DFT results

low-density amorphous structure of InGaZnO4 at 4.75 grams per cubic centimetre, O atom (neighbours Zn at 1.90 Å (which has 3 O), In at 2.09 Å (6 O), Zn at 2.10 Å (4 O), In at 2.47 Å (5 O); 3.44 Å from the defect) at an O vacancy (charge +1; the missing O was bonded to 1 In and 3 Zn; nearest metals In at 2.1 Å, Zn at 2.1 Å, Zn at 2.4 Å, Zn at 3.0 Å and Zn at 3.1 Å)
functional: r²SCAN
remark: a learned potential made the glass; it may ionize in a larger cell; this form is never the stable one in HSE06
atomic s spin population ρ_s in the PAW sphere: 0.006 electrons
n_p↑ − n_p↓ within the atomic PAW sphere: 0.038 electrons

amorphous gallium-zinc oxide (5:1 Ga:Zn), Ga atom (neighbours O at 1.87, 1.93, 1.97 and 2.01 Å; nearest metal Ga at 2.96 Å; 1.94 Å from the defect) with the most spin in its sphere at an O vacancy (charge +1; the missing O was bonded to 3 Ga; nearest metals Ga at 1.9 Å, Ga at 2.1 Å, Ga at 2.2 Å, Zn at 2.9 Å and Ga at 3.0 Å)
functional: r²SCAN
remark: a learned potential made the glass; it may ionize in a larger cell; this form is never the stable one in HSE06
atomic s spin population ρ_s in the PAW sphere: 0.093 electrons
n_p↑ − n_p↓ within the atomic PAW sphere: 0.056 electrons
d-orbital spin population in the atom's PAW sphere: 0.007 electrons

amorphous In-Ga-Zn oxide (In:Ga:Zn = 1:2:1), In atom (neighbours O at 2.07, 2.19, 2.19, 2.20 and 2.21 Å; nearest metal Zn at 3.06 Å; 2.4 Å from the defect) at an O vacancy holding one H (charge 0; as H on metal; the missing O was bonded to 2 In and 1 Ga; nearest metals Zn at 1.7 Å, Ga at 1.9 Å, In at 2.4 Å, In at 2.5 Å and In at 3.8 Å)
functional: r²SCAN
remark: a learned potential made the glass; it may ionize in a larger cell; this form is never the stable one in HSE06
atomic s spin population ρ_s in the PAW sphere: 0.004 electrons
n_p↑ − n_p↓ within the atomic PAW sphere: 0.001 electrons
d-orbital spin population in the atom's PAW sphere: 0.001 electrons

amorphous multicomponent oxide with In, Ga and Zn cations in a mole ratio of 1:3:6, O atom (neighbours Zn at 1.96 Å (which has 4 O), Zn at 1.97 Å (4 O), Zn at 1.98 Å (4 O), Zn at 2.10 Å (4 O); 2.47 Å from the defect) at interstitial H (charge 0; as H on metal; nearest metals Zn at 1.7 Å, In at 2.3 Å, Zn at 2.5 Å, Ga at 2.6 Å and Ga at 3.2 Å)
functional: LAK on r2SCAN geometries
remark: a learned potential made the glass; the structure isn't a minimum in HSE06; this form is never the stable one in HSE06
atomic s spin population ρ_s in the PAW sphere: 0.004 electrons
n_p↑ − n_p↓ within the atomic PAW sphere: 0.073 electrons

amorphous multicomponent oxide with In, Ga and Zn cations in a mole ratio of 2:1:2, In atom (neighbours O at 2.06, 2.16, 2.17, 2.26, 2.32 and 2.55 Å; nearest metal Zn at 3.23 Å; 5.55 Å from the defect) at an O vacancy (charge +1; the missing O was bonded to 1 In, 1 Ga and 1 Zn; nearest metals In at 2.1 Å, Zn at 2.2 Å, Ga at 2.5 Å, Zn at 3.4 Å and Zn at 3.5 Å)
functional: r²SCAN
remark: a learned potential made the glass; it may ionize in a larger cell; this form is never the stable one in HSE06
atomic s spin population ρ_s in the PAW sphere: 0.004 electrons
n_p↑ − n_p↓ within the atomic PAW sphere: 0.001 electrons
d-orbital spin population in the atom's PAW sphere: 0.001 electrons

amorphous gallium-zinc oxide (1:5 Ga:Zn), O atom (neighbours Ga at 1.87 Å (which has 4 O), Zn at 1.90 Å (3 O), Zn at 2.01 Å (5 O), Zn at 2.20 Å (5 O); 3.04 Å from the defect) at an O vacancy (charge +1; the missing O was bonded to 4 Zn; nearest metals Zn at 1.8 Å, Zn at 1.9 Å, Zn at 2.0 Å, Zn at 2.4 Å and Zn at 3.1 Å)
functional: HSE06 on r2SCAN geometries
remark: a learned potential made the glass; this form is never the stable one in HSE06
atomic s spin population ρ_s in the PAW sphere: 0.004 electrons
n_p↑ − n_p↓ within the atomic PAW sphere: 0.047 electrons

amorphous In-Ga oxide (In:Ga = 3:1), In atom (neighbours O at 2.02, 2.10, 2.16, 2.21 and 2.28 Å; nearest metal In at 2.97 Å; 4.62 Å from the defect) at an O vacancy (charge +1; the missing O was bonded to 2 In and 1 Ga; nearest metals Ga at 1.8 Å, In at 2.5 Å, In at 2.6 Å, Ga at 2.9 Å and In at 3.6 Å)
functional: r²SCAN
remark: a learned potential made the glass; it may ionize in a larger cell; this form is never the stable one in HSE06
atomic s spin population ρ_s in the PAW sphere: 0.003 electrons
n_p↑ − n_p↓ within the atomic PAW sphere: 0.000 electrons
d-orbital spin population in the atom's PAW sphere: 0.000 electrons

amorphous gallium-zinc oxide (1:2 Ga:Zn), O atom (neighbours Ga at 1.87 Å (which has 4 O), Ga at 1.89 Å (4 O), Zn at 2.01 Å (3 O); 2.61 Å from the defect) at an O vacancy (charge +1; the missing O was bonded to 4 Zn; nearest metals Zn at 1.8 Å, Zn at 2.4 Å, Zn at 2.5 Å, Zn at 2.5 Å and Ga at 3.2 Å)
functional: LAK on r2SCAN geometries
remark: a learned potential made the glass; this form is never the stable one in HSE06
atomic s spin population ρ_s in the PAW sphere: 0.008 electrons
n_p↑ − n_p↓ within the atomic PAW sphere: 0.040 electrons

amorphous multicomponent oxide with In, Ga and Zn cations in a mole ratio of 5:1:6, In atom (neighbours O at 2.14, 2.14, 2.15, 2.18, 2.20 and 2.36 Å; nearest metal Zn at 2.99 Å; 4.17 Å from the defect) at an O vacancy holding two H (charge +1; as two H on metals; the missing O was bonded to 2 In and 1 Ga; nearest metals Ga at 1.7 Å, In at 2.1 Å, Zn at 3.1 Å, In at 3.3 Å and Zn at 3.3 Å)
functional: LAK on r2SCAN geometries
remark: a learned potential made the glass; the structure isn't a minimum in HSE06; this form is never the stable one in HSE06
atomic s spin population ρ_s in the PAW sphere: -0.001 electrons
n_p↑ − n_p↓ within the atomic PAW sphere: 0.001 electrons
d-orbital spin population in the atom's PAW sphere: 0.001 electrons

amorphous Ga-Zn oxide (Ga:Zn = 1:1), Zn atom (neighbours O at 1.93, 2.03 and 2.09 Å; nearest metal Zn at 2.76 Å; 1.88 Å from the defect) with the most spin in its sphere at an O vacancy (charge +1; the missing O was bonded to 4 Zn; nearest metals Zn at 1.9 Å, Zn at 1.9 Å, Zn at 2.1 Å, Zn at 2.8 Å and Ga at 3.3 Å)
functional: r²SCAN
remark: a learned potential made the glass; this form is never the stable one in HSE06
atomic s spin population ρ_s in the PAW sphere: 0.070 electrons
n_p↑ − n_p↓ within the atomic PAW sphere: 0.050 electrons
d-orbital spin population in the atom's PAW sphere: 0.008 electrons

amorphous multicomponent oxide with In, Ga and Zn cations in a mole ratio of 1:3:2, Ga atom (neighbours O at 1.82, 1.89, 1.89 and 1.91 Å; nearest metal Zn at 2.76 Å; 2.76 Å from the defect) at interstitial H (charge 0; as H on metal; nearest metals Zn at 1.7 Å, Ga at 2.8 Å, Ga at 2.8 Å, Zn at 3.0 Å and Zn at 3.1 Å)
functional: r²SCAN
remark: a learned potential made the glass; the structure isn't a minimum in HSE06; this form is never the stable one in HSE06
atomic s spin population ρ_s in the PAW sphere: -0.001 electrons
n_p↑ − n_p↓ within the atomic PAW sphere: -0.002 electrons
d-orbital spin population in the atom's PAW sphere: 0.000 electrons

amorphous multicomponent oxide with In, Ga and Zn cations in a mole ratio of 4:2:3, O atom (neighbours Ga at 1.92 Å (which has 3 O), Ga at 2.02 Å (5 O), In at 2.19 Å (6 O), In at 2.22 Å (6 O); 2.96 Å from the defect) at an O vacancy (charge +1; the missing O was bonded to 1 In, 1 Ga and 1 Zn; nearest metals Ga at 1.7 Å, Zn at 1.9 Å, In at 2.1 Å, In at 3.2 Å and Ga at 3.3 Å)
functional: HSE06 on r2SCAN geometries
remark: a learned potential made the glass; this form is never the stable one in HSE06
atomic s spin population ρ_s in the PAW sphere: 0.004 electrons
n_p↑ − n_p↓ within the atomic PAW sphere: 0.032 electrons